Calculated properties

A magnesium–hydrogen defect pair (Mg_B–H_i) in BN (F-43m) (defect charge of 0) was studied in r²SCAN (remark: such values missed their lab check, which had only other elements), where its initial-state B 1s binding-energy shift from the perfect crystal (mean over 3 atoms 1.7 Å from the defect's centre) equals 0.67 eV, its initial-state B 1s binding-energy shift from the perfect crystal (one atom 3.0 Å from the defect's centre) equals -0.17 eV and its initial-state B 1s binding-energy shift from the perfect crystal (mean over 3 atoms 3.1 Å from the defect's centre) equals 0.40 eV.